BaLa₈Co₄ (space group I4/m, No. 87)
functional: r2SCAN
elastic constant C11: 34.4 GPa
elastic constant C12: 23.6 GPa
elastic constant C13: 26.3 GPa
elastic constant C33: 48.5 GPa
elastic constant C44: 12.2 GPa
elastic constant C66: 14.8 GPa